Calculations on an As substitutional on Ge in GaGe2Bi (space group I-42d) (1 out of 16) with r2SCAN yield a lattice parameter a of 6.042 Å, a lattice parameter c of 12.11 Å, an average nearest-neighbor distance at the 4-coordinate dopant site of 2.664 Å and a change in average atomic volume of 0.524 %.

With LDA, we obtain for Co2ZrGe2 (space group Fmmm) a D(E) averaged from about 0.4 eV below to about 0.4 eV above E_F of 0.741 states/eV per atom.

Calculations on a neutral Rh antisite on the Pt site (next to 4 Pt and 8 Rh) in Rh3Pt5 (space group C2) (32 atoms/cell) with HSE06 yield a D(E) averaged from about 0.4 eV below to about 0.4 eV above E_F of 1.131 states/eV per atom.

Calculations on a neutral Au vacancy in CaAu4Ag2 (space group I4/mmm) (28 atoms/cell) with r2SCAN+D3(BJ) yield a D(E) averaged from about 0.4 eV below to about 0.4 eV above E_F of 0.308 states/eV per atom.

Calculations on RhIn2 (space group Fm-3m) with r2SCAN+SOC yield a volume per atom of 21.0 Å^3/atom.

Calculations on the (001) surface of lisiguangite (CuPtBiS3) (18.7-Å-thick slab) with r2SCAN yield an ionization potential of 5.09 eV.

With PBEsol, we obtain for the (10-10) surface of Y2ZrRh3 (space group P-3m1) (12.2-Å-thick slab) a surface formation energy of 1.47 J m-2.

With rev-vdW-DF2, we obtain for the (001) surface of ScTiP (space group P4/nmm) (14.1-Å-thick slab) a D(E) averaged from about 0.2 eV below to about 0.2 eV above E_F of 0.851 states/eV per atom.

Calculations on a neutral Ga antisite on the Sb site in Au7GaSn2Sb2 (space group I4/mmm) (24 atoms/cell) with BEEF-vdW yield a D(E) averaged from about 0.4 eV below to about 0.4 eV above E_F of 0.425 states/eV per atom.

With PBEsol, we obtain for a (100) thin film of Pd4Au4Ag (roughly 8 angstroms thick, using the ordered phase's crystallographic axes, outermost gold atoms replaced by lithium) (remark: doubtful) a D(E) averaged from about 0.2 eV below to about 0.2 eV above E_F of 0.644 states/eV per atom.

Calculations on VCo2Ge (space group I4/mmm) with r2SCAN yield a lattice parameter a of 4.047 Å, a lattice parameter c of 5.723 Å, a mass density of 8.552 g cm⁻³, a mean nearest-neighbour (NN) spacing of 2.478 Å and a V–neighbour distance averaged over the 8 closest atoms of 2.478 Å.

With r2SCAN, we obtain for a neutral Ru-on-Ni antisite (site 2 of 3) in Nb2Ru3Ni3Al4 (space group P1) (36-atom cell) (remark: doubtful: a label or description may not fit the structure that was computed) an average outward relaxation of the first-neighbor shell around the defect of 0.015 Å.

Calculations on a Pb substitutional on In in IGZO (space group R3m) (1 out of 4) with optPBE-vdW (remark: doubtful: the k-mesh, or the interpolation on it, may be too coarse) yield a net spin magnetisation per cell of 0.124 μB and a largest on-site spin moment of 0.032 μB.

Calculations on a neutral O vacancy (site 3 of 4) in Mg7ZnO8 (space group P4/mmm) (pure-element reservoirs, 32-atom supercell) with PBEsol+D3(BJ) (remark: doubtful: it includes the strain energy of another functional's geometry) yield an E_form of 5.86 eV.

With r2SCAN, we obtain for Zr5TiSn2 (space group Pm) a D(E) averaged from about 0.4 eV below to about 0.4 eV above E_F of 0.878 states/eV per atom and a mixing energy relative to Ti3Sn and Zr3Sn in the Pmmn structure of 16.27 meV/atom.

Calculations on the (110) surface of Ru2NiGeSi2 (space group P4/mmm) (8.4 Å film) with PBEsol yield a D(E) averaged from about 0.2 eV below to about 0.2 eV above E_F of 0.478 states/eV per atom.